DFT results

| Compound | Symmetry | Method | Conduction-band effective mass [m₀] |
|---|---|---|---|
| V2OBr4 | C2/m | r2SCAN+rVV10 | 19.14 |
| Li4ScTaN4 | P2/m | DFT-r2SCAN | 0.67 |
| Cd₃Se₂Br₂ | P4̄m2, tetragonal | r2SCAN+rVV10 | 0.20 |
| geikielite (TiMgO₃) | R3̄, rhombohedral | DFT-r2SCAN | 5.07 |
| cubic perovskite MnTlF₃ | - | DFT-r2SCAN | 0.49 |
| GaInS₃ | R3m, rhombohedral | r2SCAN+rVV10 | 0.22 |
| PtGeS | P213 | DFT-r2SCAN | 1.85 |
| Cr₃In₅O₁₂ | I2₁3, cubic | DFT-r2SCAN | 0.34 |
| RbGeBr₃ | R3m, rhombohedral | r2SCAN+rVV10 | 0.29 |
| CaLiSb | Pnma, orthorhombic | DFT-r2SCAN | 0.50 |
| MgCu₂SiSe₄ | Pmn2₁, orthorhombic | DFT-r2SCAN | 0.19 |
| AlZnSbSe | Pmm2, orthorhombic | r2SCAN+rVV10 | 0.19 |
| chalcopyrite ZnGeAs₂ | I4̄2d, tetragonal | r2SCAN+rVV10 | 0.05 |
| AgBiS2 | R-3m | r2SCAN+rVV10 | 0.27 |
| CaTeO3 | Pnma | DFT-r2SCAN | 1.43 |
| ordered TeBr₀.₅Cl₀.₅ | C2/m, monoclinic | DFT-r2SCAN | 0.35 |
| LuSI | Pmmn, orthorhombic | DFT-r2SCAN | 0.68 |
| BaHfB₂O₆ | R3̄, rhombohedral | DFT-r2SCAN | 1.18 |
| r-BS | R-3m | r2SCAN+rVV10 | 0.45 |
| LaPSe | P2₁/m, monoclinic | DFT-r2SCAN | 0.42 |
| Sn₆SiO₈ | F4̄3m, cubic | DFT-r2SCAN | 0.50 |
| TaFeBa₂O₆ | R3̄m, rhombohedral | DFT-r2SCAN | 10.66 |
| Na₂GeB₂O₆ | R3̄m, rhombohedral | DFT-r2SCAN | 0.47 |
| GeSbAsSe₄ | R3m, rhombohedral | r2SCAN+rVV10 | 0.26 |
| InCl | Cmcm, orthorhombic | DFT-r2SCAN | 0.28 |
| Li₈GeO₆ | R3̄, rhombohedral | DFT-r2SCAN | 0.68 |
| γ-P3N5 | Imm2 | DFT-r2SCAN | 1.02 |
| AuRb | Pm3̄m, cubic | DFT-PBE | 0.27 |
| GaLuGeO₅ | Pbam, orthorhombic | DFT-r2SCAN | 0.34 |
| Al₂MgS₄ | P6₃mc, hexagonal | r2SCAN+rVV10 | 0.49 |
| AlBiTeO₆ | P6₃22, hexagonal | DFT-r2SCAN | 0.59 |
| FeTlS₂ | I4̄m2, tetragonal | r2SCAN+rVV10 | 1.63 |